First-principles data

| formula | space group | case | theory | electron band mass [m_e] | experiment |
|---|---|---|---|---|---|
| Ba2SnTiO6 | #123 | shear strain of +3% between the [100] and [001] directions | optB88-vdW | 0.37 | - |
| TiO2 | #227 | - | DFT (r2SCAN) | 0.97 | TiO2 (anatase, I41/amd): electron mass = 1 m_e (smallest effective mass, slightly oxygen-deficient) |
| GeSiO4 | #9 | (100) in-plane biaxial strain of +1% | BLYP | 0.54 | - |
| Pb2SiSe4 | #14 | (001) in-plane biaxial strain of -1.5% | DFT (r2SCAN) | 0.48 | - |